Calculated properties

Rb4AgH5 in R-3m / vdW-DF2 / calculated minimum vertical band gap: 1.525 eV
ordered TaPtGe0.5Si0.5 in Pmc2_1 / DFT (LDA) / calculated bandgap energy: 0.00 eV
NiPt5Cu4 in P4/mmm / DFT-HSE06 / E_f: -0.22 eV atom⁻¹
Sr2CuGa in R3m / DFT-r2SCAN / average volume per atom: 33.6 Å³/atom
Sr2Pd4As3 in I-4m2 / PET-OMat-S (machine-learned potential) / K_0: 81 GPa
La2Mo4O15 in P21/c, +1% biaxial strain in the (001) plane / SOGGA / calculated bandgap energy: 3.33 eV
Cr5Fe in Cmmm / DFT-PBEsol / E_f: 0.06 eV atom⁻¹
CoNi2In3 in P-3m1 / DFT-HSE06 / magnetic moment per atom: 0.33 μ_B/atom
SrCd5 in F-43m / PET-OMat-S (machine-learned potential) / lowest q = 0 optical phonon frequency ν_opt (minus sign if imaginary): 36.02 cm^-1
C3H12AlN in R3m, at 2 GPa / PET-OMat-S+D3(BJ) (machine-learned potential) / average volume per atom: 8.1 Å³/atom
Nb6GaGe in Pm-3 / SCAN / DOS within ~0.2 eV of E_F: 1.360 states/eV per atom
Ag8Sn in I4/mmm / SOGGA11 (remark: doubtful) / DOS within ~0.2 eV of E_F: 0.251 states/eV per atom